Calculated properties

Al₄Pt₃Rh (#146) by r2SCAN => unit-cell edge length a 6.870 angstrom, cell parameter along the c axis 8.414 angstrom
Ga₇P₆Sb (#160), V_{P}⁰ (site 6 of 6), 42-atom cell by r2SCAN => theoretical highest occupied to lowest unoccupied eigenvalue gap 0.000 eV
SnAu₂Sb(11-20) slab (#160), 8.3 Å film by r2SCAN => near-Fermi-level density of states (DOS, window half-width ≈ 0.2 eV) 0.421 states/eV per atom
Mg2Cd3ZnSe6 (Cm), neutral Mg vacancy (site 2 of 2), 36-atom cell, from the pure elements by HSE06 (remark: doubtful: it includes the strain energy of another functional's geometry) => E_f 5.77 eV
Al₂GaAsSb₂(100) slab (#119), 10.6 Å film by PBEsol => surface energy σ 0.64 J m-2
Sn₂GaAlTe₂ (#10) by r2SCAN+D3(BJ) => theoretical band gap Eg 0.00 eV
Ni₈Y₃La (#8), V_{Ni}⁰ (site 3 of 4), 36-atom cell by LDA => near-Fermi-level density of states (DOS, window half-width ≈ 0.4 eV) 0.687 states/eV per atom
beryllium diphosphide (BeP₂) (#15), Sb_{P} (site 2 of 5), 3.12% Sb by DD-r2SCANH => theoretical largest energy gap near the Fermi level 1.577 eV, theoretical highest occupied to lowest unoccupied eigenvalue gap 1.577 eV
Al₄Zn₃Sr₂Si (#115) by AM05 => near-Fermi-level density of states (DOS, window half-width ≈ 0.4 eV) 0.320 states/eV per atom
Al₂ScY₃N₆ (#12) by evGW0@r2SCAN => theoretical band gap Eg 1.51 eV
ordered Mg₀.₅Zn₀.₅Se (#156), Sb_{Se} (site 6 of 6), 5.56% Sb by LDA => net spin magnetic moment per cell 0.970 μB, max. atomic spin moment ms 0.492 μB
GaIn₅NP₄As (#146) by PET-OMAD-S (machine-learned potential) => volume 23.0 Å^3/atom
HfCu₂P₂(0001) slab (#164), 12.1 Å film by r2SCAN => near-Fermi-level density of states (DOS, window half-width ≈ 0.2 eV) 0.140 states/eV per atom
Ba2PdZn4Ge3 (C222), In substituting for Zn (site 1 of 3), 1 in 12 by PBEsol => substitutional energy 0.10 eV
CdHgZnSe3 (Cm) by PBEsol => formation energy per atom -0.47 eV atom⁻¹
CuAsO2 (P-1), sheet, 1 layer by HSE06+D3(BJ) => IP 5.21 eV
Bi₂UO₆ (#164) by HSE06 => unit-cell edge length a 3.866 angstrom, cell parameter along the c axis 9.543 angstrom, ρ_calc 10.11 g/cm3, average nearest-neighbor distance ⟨dNN⟩ 2.176 angstrom, shortest nearest-neighbor distance 1.994 angstrom
WTi2O6 (P-31m), (10-10) surface, 4.3 Å film by r2SCAN => theoretical band gap Eg 0.00 eV
antiperovskite SnCa₃O (#221) by M06-SX => theoretical band gap Eg 0.42 eV
Cd3ZnS3Te (R3m), (11-20) surface, 12.4 Å film by PBEsol+D3(BJ) (remark: doubtful: it includes the strain energy of another functional's geometry) => surface energy σ 0.88 J m-2
Fe₂EuSi₂ (#139) by HSEsol => near-Fermi-level density of states (DOS, window half-width ≈ 0.4 eV) 0.516 states/eV per atom, electron spin polarization in an energy window around EF 15.91 %, max. atomic spin moment ms 6.851 μB
La2Ag4ZnAl3 (C222), Ge substituting for Al (4-fold site), 1 in 9 by HSE06 => substitutional energy -0.25 eV
PbRb₄Br₆ (#167), Se_{Br}, 8.33% Se by r2SCAN => net spin magnetic moment per cell 1 μB, max. atomic spin moment ms 0.411 μB
2H-vanadium diselenide, two-dimensional crystal, 3 layers by HSE06+D3(BJ) => max. atomic spin moment ms 1.363 μB